DFT results

RPBE//r2SCAN+rVV10 run on MgF2(110) slab, ligand transfer F* + SiCl4 → Cl* + SiFCl3, which hands Cl to a top Mg atom (originally bonded to 5 F), 1.58 nm² surface cell (remark: not checked against measurements) finished: ΔE_ads before reaction (negative if bound) = 0.23 eV, energy of the adsorbed product state with respect to the separated reactants = 0.88 eV
r2SCAN+rVV10 run on layered hexagonal (held flat) AlN with Mg on 12.5% of the cation sites and Hf on 12.5% of the cation sites, with the dopants filling whole columns along c, fully relaxed Al36Mg6Hf6N48 supercell finished: volume per cation site = 21.05 Å³, c/a axial ratio = 1.276
HISS run on wurtzite GaN (P63mc), Fe on Ga's site next to In on Ga's site, net spin 5 μB at charge 0 and 4 μB at charge -1, in a metastable form at charge -1 (remark: such values missed their lab check) finished: FWHM at 0 K of the luminescence from electron capture by a centre of charge 0 = 0.49 eV, PL band width W(0 K) for hole capture by the -1 state = 0.50 eV
r2SCAN+rVV10 run on amorphous SiO2 with 4.1 OH per nm², band of the Si-Cl stretch of Cl bonded to Si (one mode per cell) at the reacting site after the step O-H* + SiMe3Cl → O-SiMe2Cl* + CH4, 1.5 nm² cell (remark: one small patch, and a learned potential made the glass; the product may have lower forms) finished: d_avg of the bonds involved in the stretching mode = 2.097 Å, Cartesian force constant of the bonded pair projected onto the bond axis = 10.9 eV/Å²